Calculated properties

the reaction AlH(CH3)2* → Al(CH3)2* + H* on Al/Ir-terminated IrAl(110) precovered with 7.8 Cl per nm², 1.02 nm² cell; rev-vdW-DF2 (remark: the saddle has no imaginary mode on a rigid slab; the layer rearranges into a higher form than its reference, and a lower one may exist; the saddle is mainly another motion than the bond's breaking); Al–H distance in the transition state, breaking bond: 1.89 Å; net Bader charge of the adsorbate at the transition state: 0.45 e; E_ZPE(TS) − E_ZPE(IS): 0.00 eV
reaction AlH3(N(CH3)3)* → AlH2(N(CH3)3)* + H* on Al/Ni-terminated NiAl(110) precovered with 3.2 PF3 per nm², periodic surface cell of 0.94 square nanometres; rev-vdW-DF2; Al–H distance in the transition state, breaking bond: 2.18 Å; imaginary frequency of the transition state (magnitude, rigid slab): 214 cm-1; net Bader charge of the adsorbate at the transition state: 0.34 e; E_ZPE(TS) − E_ZPE(IS): -0.04 eV
the reaction AlH(CH3)2* → Al(CH3)2* + H* on Al-terminated RuAl(100) precovered with 2.5 acac per nm², 1.61 nm² cell, acac: acetylacetonate; rev-vdW-DF2 (remark: the barrier may be too high, as the path starts above the reactants' lowest state; the layer rearranges into a higher form than its reference, and a lower one may exist); Al–H distance in the transition state, breaking bond: 3.71 Å; imaginary frequency of the transition state (magnitude, rigid slab): 296 cm-1; net Bader charge of the adsorbate at the transition state: -0.41 e; E_ZPE(TS) − E_ZPE(IS): -0.09 eV
reaction AlH2(Cp)* → AlH(Cp)* + H* on Al-terminated D023-ZrAl3(110); rev-vdW-DF2; Al–H distance in the transition state, breaking bond: 3.22 Å; imaginary frequency of the transition state (magnitude, rigid slab): 338 cm-1; net Bader charge of the adsorbate at the transition state: -1.39 e; E_ZPE(TS) − E_ZPE(IS): -0.07 eV
surface reaction AlH(CH3)2(ads) → Al(CH3)2(ads) + H(ads) on Al/Sc-terminated Al3Sc(111) initially covered with 8.6 Br adatoms per nm², periodic surface cell of 1.16 square nanometres; rev-vdW-DF2 (remark: the saddle has no imaginary mode on a rigid slab); Al–H distance in the transition state, breaking bond: 2.25 Å; net Bader charge of the adsorbate at the transition state: 0.01 e; E_ZPE(TS) − E_ZPE(IS): -0.02 eV